{"compound": "BaHOI", "space_group": "P6₃mc, no. 186", "system": "at 1.5 GPa", "method": "r²SCAN", "theoretical E_gap [eV]": 4.58}